Cd₅SeTe₄ (Imm2, #44); PBEsol; energy of formation -0.41 eV per atom